{"compound": "MoSiSb", "space_group": "I4mm", "method": "DFT-PBEsol", "density of states within about 0.2 eV of the Fermi energy [states/eV per atom]": 0.481, "average v_F [10⁵ m/s]": 6.353, "polycrystalline shear modulus in the Voigt-Reuss-Hill approximation [GPa]": 86.80, "Hill-averaged Young's modulus [GPa]": 216.6, "single-crystal elastic constant C11 [GPa]": 302.5, "single-crystal elastic constant C12 [GPa]": 89.86}